First-principles data

- Ti3GeO8 (space group C222), (101) surface: r²SCAN surface energy 0.8 J m⁻²
- Sb8S3 (space group R-3m): r²SCAN+rVV10 (remark: only rough, in a semimetal) plasma frequency anisotropy ω_p,mid/ω_p,max along the principal axes 1
- BaBi3Fe3TiO12 (space group R3), (10-14) slab: r²SCAN+U surface energy 0.8 J m⁻²
- SrO3 (space group Aea2): Boltzmann equation in r²SCAN fractional contribution of intermode tunnelling to κ_ph at T = 300 K from the phonon Boltzmann equation in r2SCAN 11.37 %, anisotropy factor κ_lat(max)/κ_lat(min) at T = 300 K from the BTE with the r2SCAN meta-GGA 1.20, minimum over directions of the lattice thermal conductivity κ_l at 300 K from r2SCAN Boltzmann transport 2.20 W/mK, mean relative phonon linewidth at 300 K (BTE, r2SCAN) 7.72 %, κ_l,avg at T = 300 K (r²SCAN) 2.4 W/mK
- CuInSeS (space group Cc): a fit to the RPA's screening (on r²SCAN's bands) range-separation parameter μ 1.21 Å⁻¹
- β′-NbRu: r²SCAN current spin polarisation (positive for majority spin) 18 %, lowest plasma frequency ω_p along any direction 6.31 eV, ω_p (maximum over directions) 7.10 eV, resistivity–mean free path product 5.9 10⁻¹⁶ Ω m², ρ_0λ along the optimal transport axis 5.3 10⁻¹⁶ Ω m², resistivity scaling figure of merit ρ_0 × λ (worst axis) 6.2 10⁻¹⁶ Ω m²
- Tm6Ni2Pb (space group Immm): r²SCAN, from the optical spectrum ω_p,intra 1.45 eV
- Hg4ZnSe5 (space group R3m): HSE06+D3 (remark: without spin-orbit coupling) calculated electronic band gap 0.2 eV
- CaMgHg (space group Pnma): r²SCAN average volume per atom 26 A^3/atom
- Ca3Ga2Sn2 (space group Immm): Meep, on r²SCAN WGP ER (λ = 193 nm) 12.3 dB, wire-grid polarizer transmittance at 193 nm 28 %
- Cu6TaNbSe8 (space group P-4m2): r²SCAN net magnetization 0.0 Bohr magnetons per atom
- orthorhombic LaScO3 (space group Pnma): r²SCAN net magnetization 0.0 Bohr magnetons per atom
- YPdGa (space group Pnma): r²SCAN, with independent particles film extinction coefficient at 193 nm 1.64, n_film(193 nm) 1.38
- Na3SbS3 (space group P213): r²SCAN+rVV10 average volume per atom 23 A^3/atom
- WTeSe (space group P-3m1): r²SCAN+rVV10 ρ_calc 9.17 g/cc, decomposition energy (negative if stable) 59 meV atom⁻¹, cohesion energy 4.84 eV/atom
- Ca2GaSnN (space group P21/m): HSE06 average volume per atom 23 A^3/atom
- Hf2Sb3Te (space group Cm): Meep, on r²SCAN+rVV10 polarization contrast ratio of the wire grid at a wavelength of 248 nm 32.9 dB, TM transmittance of the wire grid at 248 nm 48 %
- Mg2Cd2TeSe3 (space group P-4m2): r²SCAN+rVV10 with the gap of HSE06, with independent particles film extinction coefficient at 633 nm 0.00, n_film(633 nm) 2.53
- Ti2Sn (space group P63/mmc), (11-20) slab: r²SCAN+rVV10 work function 4.3 eV
- La4Zn2O (space group Fd-3m): r²SCAN formation energy from the elements -1.1 eV/atom
- Sc4BiS2 (space group Cmcm): r²SCAN shear modulus G 45 GPa, modulus of elasticity 115 GPa
- antiperovskite Ca3BiN: G0W0 with spin-orbit coupling calculated electronic band gap 1.1 eV
- La2Ti2O7 (space group P21): Boltzmann equation in r²SCAN fractional contribution of intermode tunnelling to κ_ph at T = 300 K from the phonon Boltzmann equation in r2SCAN 46.09 %, anisotropy factor κ_lat(max)/κ_lat(min) at T = 300 K from the BTE with the r2SCAN meta-GGA 2.23, minimum over directions of the lattice thermal conductivity κ_l at 300 K from r2SCAN Boltzmann transport 1.07 W/mK, mean relative phonon linewidth at 300 K (BTE, r2SCAN) 3.63 %, κ_l,avg at T = 300 K (r²SCAN) 1.87 W/mK
- BaNi2Sc8O15 (space group Cmc21): r²SCAN+U, at 300 K with vibrations V(300 K) from r2SCAN+U including phonons 12.18 A^3/atom
- CdBr (space group R-3m): HSE06 average volume per atom 35 A^3/atom
- Ba2CuUO6 (space group I4/m): HSE06 (remark: the magnetic order is undecided) site magnetic moment (max.) 0.74 Bohr magnetons, net magnetization 0.00 T, E(lowest non-FM order) − E(FM) 0.0 meV per magnetic atom
- K2Hg3F8 (space group C2/m): HSE06 calculated electronic band gap 3.8 eV
- TiIr3Al2 (space group P-3m1), (10-13) slab: r²SCAN surface energy 1.8 J m⁻²
- ordered Hg0.25Cd0.75S (space group P-43m): r²SCAN's bands fitted to HSE06's (with spin-orbit coupling) input bandgap (HSE06+SOC) 1.65 eV
- BaIn2Sb4 (space group Pnma): r²SCAN+rVV10 aa component of the lattice thermal conductivity tensor at 300 K (BTE with r2SCAN force constants) 0.86 W/mK, lattice thermal conductivity along the b axis at 300 K (BTE, r2SCAN) 1.60 W/mK, κ_ph ∥ c (300 K, BTE, r2SCAN) 0.62 W/mK, κ-weighted median phonon MFP (r2SCAN, BTE, 300 K) 24.9 nm, isotropic average of the lattice thermal conductivity tensor at 300 K without isotopic disorder (phonon Boltzmann equation, r2SCAN meta-GGA) 1.03 W/mK, r2SCAN BTE 4ph share of heat-carrying phonon scattering at T = 300 K 8.9 % [observed: thermal conductivity = 1.7 W/(m K) (298 K, total, ingot sample, p-type), thermal conductivity = 1.7 W/(m K) (polycrystal, 298 K, ingot sample, total, approximate)]
- VCo2Ni (space group R-3m): G₀W₀@r²SCAN inelastic lifetime τ of 2 eV electrons in the G0W0 approximation 4.1 fs, G₀W₀ IMFP for 2 eV electrons 1.1 nm, G₀W₀ IMFP for 5 eV electrons 1.0 nm, G0W0 quasiparticle lifetime of holes 2 eV below the Fermi level 4.8 fs, inelastic scattering length of holes at 2 eV in the G0W0 approximation 0.6 nm
- SrGa2B2O7 (space group Cmcm), (110) slab: r²SCAN ionization energy 6.6 eV